Task: estimate the r2SCAN+rVV10 result for IBr<sub>3</sub> [P-1] (2 GPa).
Answer: calculated smallest direct gap 1.233 eV

Task: estimate the DD-RSH-CAM result for Ruddlesden–Popper Ta<sub>2</sub>SrK<sub>2</sub>O<sub>7</sub> (uniaxial strain ∥ [110]: -3%).
Answer: calculated smallest direct gap 5.726 eV

Task: estimate the r²SCAN result for Na<sub>3</sub>Ba<sub>3</sub>As<sub>2</sub>Bi [P-62m].
Answer: calculated smallest direct gap 1.202 eV

Task: estimate the r²SCAN result for Ba2PbTe3 [P-3m1].
Answer: calculated smallest direct gap 2.054 eV